Simulation summary

When the (11$\bar{2}$0) surface of O3-sodium cobalt oxide (7.2 Å thick layer) is calculated with r2SCAN, the ionization energy is 3.50 eV. We ran LDA on the (100) surface of tetragonal CaFe$_2$PAs (I4mm, tetragonal) (7.8 Å thick layer) (remark: doubtful) and found that its WF is 4.36 eV. We ran PBE+D3(BJ) on a sheet of tolbachite (CuCl2) (C2/m) (2 layers) (remark: doubtful: the reference from which the result counts may be unsound) and found that its cleavage energy is 0.07 J/m^2. When the (101) surface of tetragonal hafnium oxide (P4$_2$/nmc, tetragonal) (11.7 Å thick layer) is calculated with revPBE (remark: doubtful: it includes the strain energy of another functional's geometry), the surface energy per unit area is 0.75 J/m^2.